Calculated properties

r2SCAN meta-GGA run on HfN (Fm-3m), dissolved Y, rich limits set by the pure elements or spontaneous vacancies, ignoring other compounds (remark: this method missed its lab check) finished: Q (V_Hf mechanism, equilibrium, Hf-rich, from the most stable site) = 5.53 eV, equilibrium E_a for Hf-vacancy-assisted diffusion from the ground-state site, N-rich = 4.64 eV
PBEsol on r2SCAN geometries run on CHf (#225), Nb impurity, rich limits set by the pure elements or spontaneous vacancies, ignoring other compounds (remark: the same calculation in r2SCAN missed its lab check) finished: Q (V_Hf mechanism, equilibrium, Hf-rich, from the most stable site) = 14.24 eV, equilibrium E_a for Hf-vacancy-assisted diffusion from the ground-state site, C-rich = 13.02 eV